Simulation summary

Ag3Sn2Ge3P6 [I-43m], temperature: 600, bands: hse06, carriers: holes, doping: 19
functional: AMSET without the carriers' screening of phonons (r²SCAN's bands fitted to HSE06's, with spin-orbit coupling)
inverse hole lifetime due to polar phonons in the impurity-free crystal at 600 K: 21.0 per ps
AMSET-predicted Seebeck coefficient α at n$_{h}$ = 10¹⁹ cm⁻³ and T = 600 K: 391 uV/K